{"formula": "PbPSe3", "sg": "P21/c", "xc": "PET-OMAD-S (machine-learned potential)", "formation energy [eV per atom]": -0.31}
{"formula": "TiPtS4", "sg": "P-3m1", "xc": "LDA+SOC", "remark": "doubtful: it includes the strain energy of another functional's geometry", "formation energy [eV per atom]": -0.98}
{"formula": "rhombohedral PbAl2HfO6", "sg": "R32", "xc": "DFT (LDA)", "remark": "doubtful: it includes the strain energy of another functional's geometry", "formation energy [eV per atom]": -2.95}
{"formula": "monoclinic Ge3TiO8", "sg": "C2/m", "xc": "SevenNet-l3i5+D3(BJ) (machine-learned potential)", "formation energy [eV per atom]": -2.03}